Computed values

DFT (r2SCAN) predicts that K2RuW3O12 (R-3m) has a m*_DOS (electrons) of 2.7 mₑ, a NC (300 K) of 1.1e+20 cm⁻³, an energy offset of the next same-spin conduction band of 0.00 eV, a hole effective mass mh* of 4.0 mₑ, a hole DOS mass mdh of 3.0 mₑ and a NV (300 K) of 1.3e+20 cm⁻³.